WAl4 (Cm): calculated and measured properties

Density
- expt.: 6.04 g/cm³ (X-ray)
- calculated, r2SCAN: 6.12 g/cm³
- calculated, PBE: 5.985 g/cm³